## cubic O3Y2, O_{i}–O_{i} center, charge +1, spin 1/2, about C1 symmetry, nucleus: Y with 6 O at 2.16 to 2.32 Å, 2.3 Å from the atom with the most spin
DD-PBE0 on HSE06 geometries results
remark: the isotropic part lacks core polarization
isotropic ⁸⁹Y hyperfine coupling a: 2.93 MHz
axial ⁸⁹Y hyperfine coupling b (A∥ = a + 2b): -0.13 MHz